Simulation summary

Compound; Symmetry; Case; Theory; Remark; Result
SeAt; P-1; -; HISS+SOC; -; calculated smallest valence-to-conduction band gap at the same k-point 1.839 eV
TaIrSi (tantalum iridium silicide); F-43m; -; PBEsol on HSE06 bands + spin-orbit coupling; -; "electron mobility (directional average, 300 K) 605.8 cm²/Vs; direction-averaged hole drift mobility at 300 K 104.1 cm²/Vs"
La-Ag-Al-In compound LaAgAlIn; F-43m; -; MACE-MPA-0 (machine-learned potential); -; lowest Γ-point phonon frequency excluding acoustic modes (imaginary reported as negative) 98.27 cm⁻¹
AlNb2GaSb2; P-4m2; -; DFT (PBEsol); -; "elastic stiffness constant C33 218.5 GPa; elastic stiffness constant C44 92.20 GPa; VRH Poisson's ratio 0.244; polycrystalline longitudinal elastic wave velocity vl 5.513 km s⁻¹; isotropic aggregate VS 3.209 km s⁻¹; ΘD (elastic) 397.4 K"
Ti-Rh compound TiRh7; Fm-3m; (001) plane strained biaxially by +3%, remaining dimensions unchanged; GFN1-xTB (tight binding); without LO-TO splitting; highest optical phonon frequency at Γ 193 cm⁻¹
YZnGa5; P4/mmm; -; DFT (r2SCAN); -; average DOS within approximately ±0.2 eV of the Fermi level 0.288 states/eV per atom
Au2Sb; Fm-3m; -; LAK; -; "average DOS within approximately ±0.2 eV of the Fermi level 0.349 states/eV per atom; mean carrier speed at the Fermi energy 8.388 10⁵ m/s"
zinc silicon arsenide; R3m; external pressure of 6 GPa; LDA+SOC; -; "average DOS within approximately ±0.2 eV of the Fermi level 0.151 states/eV per atom; mean carrier speed at the Fermi energy 4.485 10⁵ m/s"